{"formula": "C10H16N2O8", "sg": "P-1", "xc": "HSE06", "computed energy gap [eV]": 4.43}